compound  case  method  remark  result
vacancy of oxygen at the 180-degree domain wall on (100) in polar orthorhombic (Pca21) HfO2  with the tetragonal pattern kept and the polar layers in register, charge +2, defect at (0.25, 0.75, 0.25) of the non-polar parent's cell, 3-fold O site, one defect per 51 Å² of wall, wall moving with oxygen staying in its cation tetrahedron  HSE06 on r2SCAN+rVV10 geometries  not checked against measurements; the defect changes its form as the wall passes; a layer can be half reversed, so the wall's places are only nominal; the wall slides freely from some places; the fixed cell favours places midway through a step; depends on the cell's width; a well on the path isn't counted; uncorrected for its images' field, which can attract the wall  Ea for domain-wall motion past the defect (overall, easy direction) 0.860 eV; overall barrier to wall passage through the defect, higher-barrier direction 0.869 eV
Sc_Al–Sc_Al pair at the 180° (21-30) domain wall in wurtzite AlN  an IDB* with a kink every 2½ cells, whose step moves those kinks, charge 0, defect at (0.333, 0.667, 0) and (-0.667, -0.333, 0) of the non-polar parent's cell, one defect per 123 Å² of wall  LDA on r2SCAN+rVV10 geometries  not checked against measurements  Ea for domain-wall motion past the defect (overall, easy direction) 1.522 eV; overall barrier to wall passage through the defect, higher-barrier direction 1.531 eV; total barrier to moving the same area of domain wall with no defect present 1.448 eV
(Al_Hf, V_O) defect pair at the 180° domain wall parallel to (100) in the polar orthorhombic Pca2₁ phase of Hf0.5Zr0.5O2  with the tetragonal pattern kept and the polar layers in register, cations ordered in planes that alternate along c, charge +1, defect at (0, 0, 0) and (0.25, -0.25, -0.25) of the non-polar parent's cell, 3-fold O site, one defect per 51 Å² of wall, wall moving with oxygen staying in its cation tetrahedron  LDA on r2SCAN+rVV10 geometries  not checked against measurements; the wall slides freely from some places; the fixed cell favours places midway through a step; depends on the cell's width; uncorrected for its images' field, which can attract the wall  Ea for domain-wall motion past the defect (overall, easy direction) 0.767 eV; overall barrier to wall passage through the defect, higher-barrier direction 1.099 eV
tetragonal PbTiO3:Al (Al_Ti at a head-to-tail 90° DW, wall plane (101))  charge -1, defect at (0.5, 0.5, 0.5) of the non-polar parent's cell, one defect per 89 Å² of wall  PBEsol on r2SCAN+rVV10 geometries  not checked against measurements; the periodic cell distorts the wall's potential step; uncorrected for its images' field, which can attract the wall; a lower bound  Ea for domain-wall motion past the defect (overall, easy direction) 0.150 eV; overall barrier to wall passage through the defect, higher-barrier direction 0.152 eV
Si in place of Hf at the 180° domain wall on (100) in polar orthorhombic (Pca21) HfO2  with the tetragonal pattern kept and the polar layers in register, charge 0, defect at (0, 0, 0) of the non-polar parent's cell, one defect per 51 Å² of wall, wall moving with oxygen staying in its cation tetrahedron  LDA on r2SCAN+rVV10 geometries  not checked against measurements; the fixed cell favours places midway through a step; depends on the cell's width  Ea for domain-wall motion past the defect (overall, easy direction) 0.954 eV; overall barrier to wall passage through the defect, higher-barrier direction 0.959 eV
(Y_Zr, V_O) defect pair at the 180° domain wall parallel to (010) in the polar orthorhombic Pca2₁ phase of ZrO2  with the tetragonal pattern kept and the polar layers in register, charge +1, defect at (0, 0, 0) and (-0.25, -0.25, -0.25) of the non-polar parent's cell, 3-fold O site, one defect per 54 Å² of wall, wall moving with oxygen staying in its cation tetrahedron  r2SCAN+rVV10  not checked against measurements; the defect's form is only metastable; the wall slides freely from some places; only estimated from the clean wall's barrier; uncorrected for its images' field, which can attract the wall  Ea for domain-wall motion past the defect (overall, easy direction) 1.324 eV; overall barrier to wall passage through the defect, higher-barrier direction 1.373 eV
paired Sc_Ga and O_N substituents at the 180° DW on (10-10) in wz-GaN  the zigzag inversion boundary IDB*, charge +1, defect at (0.333, 0.667, 0) and (-0.333, 0.333, 0) of the non-polar parent's cell, one defect per 99 Å² of wall, wall moving held flat  HSE06 on r2SCAN+rVV10 geometries  not checked against measurements; the path didn't fully converge; uncorrected for its images' field, which can attract the wall  Ea for domain-wall motion past the defect (overall, easy direction) 3.695 eV; overall barrier to wall passage through the defect, higher-barrier direction 3.712 eV
vacancy of oxygen at the 180-degree domain wall on (100) in polar orthorhombic (Pca21) ZrO2  with the tetragonal pattern reversed and the polar layers in register, charge 0, defect at (0.25, 0.75, 0.25) of the non-polar parent's cell, 3-fold O site, one defect per 51 Å² of wall, wall moving with oxygen crossing the cation plane  LDA on r2SCAN+rVV10 geometries  not checked against measurements; the wall slides freely from some places  Ea for domain-wall motion past the defect (overall, easy direction) 0.445 eV; overall barrier to wall passage through the defect, higher-barrier direction 0.479 eV
B_Al–Sc_Al complex at a (11-20)-oriented 180° domain wall in wurtzite-phase AlN  the armchair inversion boundary, charge 0, defect at (0.333, 0.667, 0) and (-0.667, -0.333, 0) of the non-polar parent's cell, one defect per 107 Å² of wall, wall moving held flat  r2SCAN+rVV10  not checked against measurements  Ea for domain-wall motion past the defect (overall, easy direction) 2.292 eV; overall barrier to wall passage through the defect, higher-barrier direction 2.292 eV; total barrier to moving the same area of domain wall with no defect present 2.042 eV
(Y_Hf, V_O) defect pair at the 180° domain wall parallel to (100) in the polar orthorhombic Pca2₁ phase of Hf0.5Zr0.5O2  with the tetragonal pattern kept and the polar layers in register, cations ordered in planes that alternate along c, charge +1, defect at (0, 0, 0) and (0.25, -0.25, 0.25) of the non-polar parent's cell, 3-fold O site, one defect per 51 Å² of wall, wall moving with oxygen staying in its cation tetrahedron  r2SCAN on r2SCAN+rVV10 geometries  not checked against measurements; the defect changes its form as the wall passes; a layer can be half reversed, so the wall's places are only nominal; the wall slides freely from some places; the fixed cell favours places midway through a step; depends on the cell's width; uncorrected for its images' field, which can attract the wall  Ea for domain-wall motion past the defect (overall, easy direction) 0.913 eV; overall barrier to wall passage through the defect, higher-barrier direction 1.026 eV
(Y_Hf, V_O) defect pair at the 180° domain wall parallel to (010) in the polar orthorhombic Pca2₁ phase of HfO2  with the tetragonal pattern kept and the polar layers in register, charge +1, defect at (0, 0, 0) and (0.25, -0.25, 0.25) of the non-polar parent's cell, 3-fold O site, one defect per 53 Å² of wall, wall moving with oxygen staying in its cation tetrahedron  PBEsol on r2SCAN+rVV10 geometries  not checked against measurements; the wall slides freely from some places; uncorrected for its images' field, which can attract the wall  Ea for domain-wall motion past the defect (overall, easy direction) 0.675 eV; overall barrier to wall passage through the defect, higher-barrier direction 0.814 eV
(Al_Hf, V_O) defect pair at the 180° domain wall parallel to (010) in the polar orthorhombic Pca2₁ phase of HfO2  with the tetragonal pattern kept and the polar layers in register, charge +1, defect at (0, 0, 0) and (0.25, -0.25, 0.25) of the non-polar parent's cell, 3-fold O site, one defect per 53 Å² of wall, wall moving with oxygen staying in its cation tetrahedron  r2SCAN on r2SCAN+rVV10 geometries  not checked against measurements; the defect partly reverses its neighbours; the wall slides freely from some places; only estimated from the clean wall's barrier; uncorrected for its images' field, which can attract the wall  Ea for domain-wall motion past the defect (overall, easy direction) 0.683 eV; overall barrier to wall passage through the defect, higher-barrier direction 1.332 eV
vacancy of oxygen at the 180-degree domain wall on (100) in polar orthorhombic (Pca21) Hf0.5Zr0.5O2  with the tetragonal pattern kept and the polar layers in register, cations ordered in planes that alternate along c, charge +2, defect at (0.25, 0.25, 0.25) of the non-polar parent's cell, 4-fold O site, one defect per 51 Å² of wall, wall moving with oxygen staying in its cation tetrahedron  HSE06 on r2SCAN+rVV10 geometries  not checked against measurements; the periodic cell distorts the wall's potential step; the wall slides freely from some places; the fixed cell favours places midway through a step; depends on the cell's width; uncorrected for its images' field, which can attract the wall  Ea for domain-wall motion past the defect (overall, easy direction) 0.792 eV; overall barrier to wall passage through the defect, higher-barrier direction 0.839 eV
paired Sc_Al and O_N substituents at the 180° DW on (10-10) in wz-AlN  the zigzag inversion boundary IDB*, charge +1, defect at (0.333, 0.667, 0) and (-0.333, 0.333, 0) of the non-polar parent's cell, one defect per 93 Å² of wall, wall moving held flat  LDA on r2SCAN+rVV10 geometries  not checked against measurements; uncorrected for its images' field, which can attract the wall  Ea for domain-wall motion past the defect (overall, easy direction) 3.192 eV; overall barrier to wall passage through the defect, higher-barrier direction 3.225 eV
paired Si_Al and C_N substituents at the 180° DW on (21-30) in wz-AlN  an IDB* with a kink every 2½ cells, whose step moves those kinks, charge 0, defect at (0.333, 0.667, 0) and (-0.333, 0.333, 0) of the non-polar parent's cell, one defect per 82 Å² of wall  PBEsol on r2SCAN+rVV10 geometries  not checked against measurements  Ea for domain-wall motion past the defect (overall, easy direction) 1.360 eV; overall barrier to wall passage through the defect, higher-barrier direction 1.430 eV; total barrier to moving the same area of domain wall with no defect present 0.940 eV
(Al_Zr, V_O) defect pair at the 180° domain wall parallel to (010) in the polar orthorhombic Pca2₁ phase of ZrO2  with the tetragonal pattern reversed and the polar layers in register, which is locally Pbca, charge +1, defect at (0, 0, 0) and (0.25, -0.25, -0.25) of the non-polar parent's cell, 3-fold O site, one defect per 54 Å² of wall, wall moving with oxygen crossing the cation plane  HSE06 on r2SCAN+rVV10 geometries  not checked against measurements; the defect partly reverses its neighbours; a lower path may be missing; a well on the path isn't counted; uncorrected for its images' field, which can attract the wall  Ea for domain-wall motion past the defect (overall, easy direction) 1.236 eV; overall barrier to wall passage through the defect, higher-barrier direction 1.695 eV
Sc_Zr at the 180° domain wall on (010) in polar orthorhombic ZrO2 (space group Pca2_1)  with the tetragonal pattern kept and the polar layers in register, charge -1, defect at (0, 0, 0) of the non-polar parent's cell, one defect per 54 Å² of wall, wall moving with oxygen staying in its cation tetrahedron  r2SCAN+rVV10  not checked against measurements; the wall slides freely from some places; uncorrected for its images' field, which can attract the wall  Ea for domain-wall motion past the defect (overall, easy direction) 0.283 eV; overall barrier to wall passage through the defect, higher-barrier direction 0.283 eV
Fe in place of Ti paired with a vacancy of O at the head-to-tail 90° domain wall on (101) in tetragonal PbTiO3  charge +1, defect at (0.5, 0.5, 0.5) and (0.5, 0, 0.5) of the non-polar parent's cell, one defect per 89 Å² of wall  r2SCAN+rVV10  not checked against measurements; the periodic cell distorts the wall's potential step; uncorrected for its images' field, which can attract the wall; a lower bound  Ea for domain-wall motion past the defect (overall, easy direction) 0.306 eV; overall barrier to wall passage through the defect, higher-barrier direction 0.364 eV
Si substituting for Hf at a (011)-oriented head-to-tail 90° domain wall in ferroelectric orthorhombic Hf0.5Zr0.5O2 (Pca21)  a twin that exchanges b and c, by the operation (a,c,b), cations ordered in planes that alternate along a, charge 0, defect at (0, 0, 0) of the non-polar parent's cell, one defect per 75 Å² of wall, wall moving with oxygen staying in its cation tetrahedron  PBEsol on r2SCAN+rVV10 geometries  not checked against measurements; the wall slides freely from some places; only estimated from the clean wall's barrier  Ea for domain-wall motion past the defect (overall, easy direction) 0.477 eV; overall barrier to wall passage through the defect, higher-barrier direction 0.478 eV
Si_Zr at the 180° domain wall on (010) in polar orthorhombic ZrO2 (space group Pca2_1)  with the tetragonal pattern kept and the polar layers in register, charge 0, defect at (0, 0, 0) of the non-polar parent's cell, one defect per 54 Å² of wall, wall moving with oxygen staying in its cation tetrahedron  LDA on r2SCAN+rVV10 geometries  not checked against measurements; the defect partly reverses its neighbours; the wall slides freely from some places  Ea for domain-wall motion past the defect (overall, easy direction) 1.020 eV; overall barrier to wall passage through the defect, higher-barrier direction 1.020 eV
La in place of Hf paired with a vacancy of O at the 180° domain wall on (100) in polar orthorhombic (Pca21) Hf0.5Zr0.5O2  with the tetragonal pattern reversed and the polar layers in register, cations ordered in planes that alternate along c, charge +1, defect at (0, 0, 0) and (0.25, -0.25, 0.25) of the non-polar parent's cell, 3-fold O site, one defect per 51 Å² of wall, wall moving with oxygen crossing the cation plane  HSE06 on r2SCAN+rVV10 geometries  not checked against measurements; the defect changes its form as the wall passes; a layer can be half reversed, so the wall's places are only nominal; the defect's form is only metastable; the wall slides freely from some places; a well on the path isn't counted; uncorrected for its images' field, which can attract the wall  Ea for domain-wall motion past the defect (overall, easy direction) 1.773 eV; overall barrier to wall passage through the defect, higher-barrier direction 1.807 eV
paired B_Al and O_N substituents at the 180° DW on (10-10) in wz-AlN  the zigzag inversion boundary IDB*, charge +1, defect at (0.333, 0.667, 0) and (-0.333, 0.333, 0) of the non-polar parent's cell, one defect per 93 Å² of wall, wall moving held flat  r2SCAN on r2SCAN+rVV10 geometries  not checked against measurements; uncorrected for its images' field, which can attract the wall  Ea for domain-wall motion past the defect (overall, easy direction) 3.471 eV; overall barrier to wall passage through the defect, higher-barrier direction 3.586 eV
proton bound to O at the head-to-tail 90° domain wall on (011) in polar orthorhombic (Pca21) HfO2  a twin that exchanges b and c, by the operation (a,c,b), charge +1, defect at (0.25, 0.75, 0.75) of the non-polar parent's cell, 3-fold O site, one defect per 74 Å² of wall, wall moving with oxygen staying in its cation tetrahedron  r2SCAN on r2SCAN+rVV10 geometries  not checked against measurements; the periodic cell distorts the wall's potential step; the wall slides freely from some places; uncorrected for its images' field, which can attract the wall  Ea for domain-wall motion past the defect (overall, easy direction) 0.394 eV; overall barrier to wall passage through the defect, higher-barrier direction 0.635 eV
Gd in place of Hf at the 180° domain wall on (010) in polar orthorhombic (Pca21) HfO2  with the tetragonal pattern kept and the polar layers in register, charge -1, defect at (0, 0, 0) of the non-polar parent's cell, one defect per 53 Å² of wall, wall moving with oxygen staying in its cation tetrahedron  LDA on r2SCAN+rVV10 geometries  not checked against measurements; uncorrected for its images' field, which can attract the wall  Ea for domain-wall motion past the defect (overall, easy direction) 0.419 eV; overall barrier to wall passage through the defect, higher-barrier direction 0.497 eV
paired Sc_Ga and V_N at the 180° DW on (21-30) in wz-GaN  an IDB* with a kink every 2½ cells, whose step moves those kinks, charge +1, defect at (0.333, 0.667, 0) and (-0.333, 0.333, 0) of the non-polar parent's cell, one defect per 87 Å² of wall  HSE06 on r2SCAN+rVV10 geometries  not checked against measurements; uncorrected for its images' field, which can attract the wall  Ea for domain-wall motion past the defect (overall, easy direction) 1.584 eV; overall barrier to wall passage through the defect, higher-barrier direction 1.589 eV
dopant–vacancy pair (La on the Hf site, O vacancy) at the head-to-tail 90° (011) domain wall in the Pca21 phase of HfO2  a twin that exchanges b and c, by the operation (a,c,b), charge +1, defect at (0, 0, 0) and (0.25, -0.25, -0.25) of the non-polar parent's cell, 3-fold O site, one defect per 74 Å² of wall, wall moving with oxygen staying in its cation tetrahedron  r2SCAN+rVV10  not checked against measurements; the periodic cell distorts the wall's potential step; the wall slides freely from some places; only estimated from the clean wall's barrier; uncorrected for its images' field, which can attract the wall  Ea for domain-wall motion past the defect (overall, easy direction) 0.752 eV; overall barrier to wall passage through the defect, higher-barrier direction 0.753 eV
tetragonal PbTiO3:F (F_O at a head-to-tail 90° DW, wall plane (101))  charge +1, defect at (0.5, 0, 0.5) of the non-polar parent's cell, one defect per 89 Å² of wall  r2SCAN on r2SCAN+rVV10 geometries  not checked against measurements; the periodic cell distorts the wall's potential step; uncorrected for its images' field, which can attract the wall; a lower bound  Ea for domain-wall motion past the defect (overall, easy direction) 0.124 eV; overall barrier to wall passage through the defect, higher-barrier direction 0.202 eV
Mg_Ga–Hf_Ga complex at a (10-10)-oriented 180° domain wall in wurtzite-phase GaN  the zigzag inversion boundary IDB*, charge 0, defect at (0.333, 0.667, 0) and (-0.667, -0.333, 0) of the non-polar parent's cell, one defect per 99 Å² of wall, wall moving held flat  r2SCAN on r2SCAN+rVV10 geometries  not checked against measurements  Ea for domain-wall motion past the defect (overall, easy direction) 3.571 eV; overall barrier to wall passage through the defect, higher-barrier direction 3.668 eV; total barrier to moving the same area of domain wall with no defect present 3.418 eV
Mg_Al–Hf_Al complex at a (21-30)-oriented 180° domain wall in wurtzite-phase AlN  an IDB* with a kink every 2½ cells, whose step moves those kinks, charge 0, defect at (0.333, 0.667, 0) and (-0.667, -0.333, 0) of the non-polar parent's cell, one defect per 82 Å² of wall  LDA on r2SCAN+rVV10 geometries  not checked against measurements  Ea for domain-wall motion past the defect (overall, easy direction) 1.087 eV; overall barrier to wall passage through the defect, higher-barrier direction 1.152 eV; total barrier to moving the same area of domain wall with no defect present 0.976 eV
tetragonal PbTiO3:Mn (Mn_Ti at a head-to-tail 90° DW, wall plane (101))  charge 0, defect at (0.5, 0.5, 0.5) of the non-polar parent's cell, one defect per 89 Å² of wall  r2SCAN on r2SCAN+rVV10 geometries  not checked against measurements; a lower bound  Ea for domain-wall motion past the defect (overall, easy direction) 0.119 eV; overall barrier to wall passage through the defect, higher-barrier direction 0.151 eV; total barrier to moving the same area of domain wall with no defect present 0.047 eV
V_Al–O_N complex at the 180° (21-30) domain wall in wurtzite AlN  an IDB* with a kink every 2½ cells, whose step moves those kinks, charge -2, defect at (0.333, 0.667, 0) and (0.333, 0.667, -0.5) of the non-polar parent's cell, one defect per 82 Å² of wall  HSE06 on r2SCAN+rVV10 geometries  not checked against measurements; the defect partly reverses its neighbours; a well on the path isn't counted; uncorrected for its images' field, which can attract the wall  Ea for domain-wall motion past the defect (overall, easy direction) 1.413 eV; overall barrier to wall passage through the defect, higher-barrier direction 2.128 eV
N substituting for O at a (011)-oriented head-to-tail 90° domain wall in ferroelectric orthorhombic Hf0.5Zr0.5O2 (Pca21)  a twin that exchanges b and c, by the operation (a,c,b), cations ordered in planes that alternate along a, charge -1, defect at (0.25, 0.75, 0.75) of the non-polar parent's cell, 3-fold O site, one defect per 75 Å² of wall, wall moving with oxygen staying in its cation tetrahedron  LDA on r2SCAN+rVV10 geometries  not checked against measurements; the periodic cell distorts the wall's potential step; the wall slides freely from some places; uncorrected for its images' field, which can attract the wall  Ea for domain-wall motion past the defect (overall, easy direction) 0.218 eV; overall barrier to wall passage through the defect, higher-barrier direction 0.242 eV